## charge-compensated Gd/Si co-doped polar orthorhombic Hf0.5Zr0.5O2 (Pca2_1) with Gd on 6.25% and Si on 3.12% of cation sites and vacancies on 1.56% of O sites, fully relaxed, single Zr15Hf14Gd2SiO63 SQS
r²SCAN+rVV10 results
Z*(Gd), mean: 4.06 e
Z*(Hf), mean: 5.22 e
Z*(Zr), mean: 5.30 e
Z*(Si), mean: 3.86 e
Z*(O), mean: -2.61 e